RPBE//rev-vdW-DF2 predicts that the formation of CH3O* and H* from CH3OH* on the Ru(10-15) slab with Cp preadsorbed at a surface density of 1.8 nm⁻² (supercell area of 1.69 nm²) (remark: the clean surface's cell may differ in width) has a change in transition-state energy from the clean surface, with both energies relative to the gas of 0.24 eV.